First-principles data

cubic Rh (Fm$\bar{3}$m), random distribution of Al on the Rh sublattice, 12.0 defects per 100 lattice sites, static lattice, directionally averaged
functional: PBEsol + Kubo-Greenwood
remark: not checked against measurements
residual resistivity: 42.1 μΩ cm
residual resistivity per defect concentration: 3.5 μΩ cm per % of sites

SiMe3(NMe2) adsorbed on Ge(100)-(2×1), with one H on each dimer atom, coverage 0.78 per nm², intact
functional: RPBE-D3//r2SCAN+rVV10
remark: not checked against measurements
adsorption energy (negative if bound): -0.45 eV

amorphous In-Ga-Zn oxide (In:Ga:Zn = 1:3:6), In atom (with a share of the trapped electrons; neighbours O at 2.12, 2.19, 2.27 and 2.44 Å; nearest metal Zn at 3.04 Å; 2.59 Å from the defect) at interstitial H (charge -1; as a hydroxyl; nearest metals Zn at 2.5 Å, Ga at 2.5 Å, In at 2.6 Å, Zn at 2.6 Å and Zn at 2.9 Å)
functional: r2SCAN
remark: not checked against measurements; a learned potential made the glass; metals trap two of the electrons, and in HSE06 such forms are almost never as stable as charge +1; includes a lasting rearrangement of the glass; without the cell's charged background, about 0.2 eV higher per unit of positive charge; with the core hole its sign may differ
initial-state In 1s binding-energy shift (relative to its element's mean in the defect-free film): 0.11 eV
initial-state In 1s binding-energy shift (relative to the same atom without the defect): -0.09 eV

ligand exchange between [MoO$_3$(OH)]⁻ and C$_6$H$_6$O yielding [MoO$_3$(C$_6$H$_5$O)]⁻ and H$_2$O in aqueous solution, ligand, in any protonation state: phenolate
functional: r2SCAN-D4/SMD//B3LYP-D4 with no outer waters
remark: not checked against measurements, and ωB97M-V/SMD's mean absolute error on binding constants is 8.1 log units
log10 of the equilibrium constant at 25 °C: -2.1

fully OH-capped Si(111) (1:1 ratio of OH to top-layer Si), etch step (*Si)3Si(OH) + HBr(g) → (*Si)3SiBr + H2O(g) (HBr replacing OH), cell area 1.15 nm²
functional: r2SCAN+rVV10
remark: the saddle covers only a later part of the step; so low a frequency is only rough
lower bound on the transition state's imaginary frequency: 38 cm-1

substitutional F on the O site in amorphous In-Ga-O (In:Ga = 1:1), net charge +1, twofold-coordinated fluoride, F–Ga distances 1.93 and 2.02 Å
functional: r2SCAN
remark: a learned potential made the glass
highest harmonic wavenumber of the defect's atoms, with the host held: 418 cm-1
Bader charge of that F: -0.80 e

α-cristobalite SiO$_2$ (101) with silanol number α$_{OH}$ = 4.9 nm⁻² (single silanols), C atom (in C9H17N2O3Zr; bonded to 3 H and N; one of 3 alike) of the adsorbed product of the step O-Zr(C5H5)(NMe2)2* + O3 → O-Zr(C5H5)(NMe2)(NMeCH2-OOOH)* (earlier: ZrCp(NMe2)3 binds at O-H and loses NMe2 as HNMe2), 0.61 nm⁻² coverage
functional: r2SCAN ΔSCF on r2SCAN+rVV10 geometries
remark: not checked against measurements; the product may have lower forms
core-level C 1s binding-energy shift (relative to C bonded to 3 H and N in gaseous ZrCp(NMe2)3): 0.24 eV
initial-state part of the C 1s shift (relative to C bonded to 3 H and N in gaseous ZrCp(NMe2)3): 0.79 eV
final-state (screening) part of the C 1s shift (relative to C bonded to 3 H and N in gaseous ZrCp(NMe2)3): -0.55 eV

bare (110)-oriented tungsten surface, ordered monolayer of the alcohol C4H10O (R-OH → RO* + ½ H2, R = butyl), coverage 4.04 molecules nm⁻², 2 per surface cell
functional: BEEF-vdW on rev-vdW-DF2 geometries
remark: not checked against measurements
reaction energy per molecule (from the uncoated surface and the gas, negative if favourable): -1.49 eV
work function of the uncoated surface: 5.07 eV

CF3COOH adsorbed on bare θ-TaN(0001), ending in Ta, coverage 1.12 per nm², intact
functional: r2SCAN+rVV10
remark: the surface is metastable, as it has a lower form; at best metastable, as a reacted form is lower in r2SCAN+rVV10
shortest bond from adsorbate O to surface Ta: 2.12 Å
shortest bond from adsorbate C to surface Ta: 2.18 Å
largest change in C-O bond length on adsorption: 0.286 Å
largest change in C-C bond length on adsorption: -0.033 Å
largest change in C-F bond length on adsorption: 0.020 Å

the aqueous conversion of [Ce(HO2)2(H2O)5]⁺ (distorted tricapped trigonal prismatic, doublet, ligand bound by 2 O and 2 OH, protonated at coordinated O ×2) to [Ce(HO2)2(H2O)4]⁺ (square antiprismatic, doublet, ligand bound by 2 O and 2 OH, protonated at coordinated O ×2), balanced by liquid water; ligand, in any protonation state: peroxide
functional: LC-ωPBE-D3(BJ)/SMD//B3LYP-D4 with no outer waters
remark: not checked against measurements
standard Gibbs energy change at 25 °C: -13.9 kJ/mol

interstitial O in amorphous In-Ga-Zn oxide (In:Ga:Zn = 1:1:2), at a site where it rests at charge 0 as a peroxide ion, with O bonded to Ga at 1.97 Å, Ga at 2.05 Å, and O bonded to Ga at 1.92 Å, Zn at 1.95 Å, Fermi level at the conduction band minimum, against ½O2
functional: HSE06
remark: a learned potential made the glass; not checked against measurements, and a related check on crystals missed; a single hole may be bound too weakly; one site in one model; includes a lasting rearrangement of the glass
formation energy (charge -1): 0.47 eV

cubic BAs, Se$_{As}$ defect, 1×10²⁰ cm⁻³ of defects in the +1 charge state, neglecting phonon-carrier scattering
functional: r2SCAN + T-matrix and Boltzmann transport
remark: this method missed its lab check on dopants that give free carriers
lattice thermal conductivity at 200 K: 931 W/(m K)
lattice thermal conductivity at 400 K: 541 W/(m K)
lattice thermal conductivity at 600 K: 338 W/(m K)